compound; symmetry; case; theory; result
Sr3Ir4Sn4; I-43m; -; r²SCAN; compression modulus 104 GPa
americium molybdenum nitride (AmMoN3); C2/c; -; r²SCAN; "mean Am Bader volume 18.2 Å3; mean Mo Bader volume 11.9 Å3; mean N Bader volume 15.3 Å3"
intermetallic Sc6Pt5Ag; Immm; -; r²SCAN; "hyperbolic bandwidth 0.00 eV; average interband ε₂ between 800 and 2500 nm 21"
francium manganese fluoride (Fr2MnF4); I4/mmm; -; HSE; calculated bandgap 4.55 eV
Gd3NiPdAgIn3; P-6; -; r²SCAN; electronic density of states at the Fermi level N(EF) 0.68 per eV per atom
YNiTe2; P2/m; -; HSE; calculated bandgap 0.00 eV
intermetallic IrAuSn4; P4/mmm; 193Ir Mössbauer spectrum; r²SCAN; Ir Mössbauer isomer shift with respect to iridium metal -0.52 mm/s
strontium manganese cobalt phosphide (SrMnCoP2); I-4m2; -; r²SCAN; "size of the Mn NMR quadrupolar coupling CQ 21.3 MHz; frequency of the uppermost Mn NQR line 6.39 MHz; EFG Vzz (Co) -1.56 ×10²¹ V/m²; asymmetry parameter η of the Co EFG tensor 0.00; size of the Co NMR quadrupolar coupling CQ 15.9 MHz; frequency of the uppermost Co NQR line 3.40 MHz"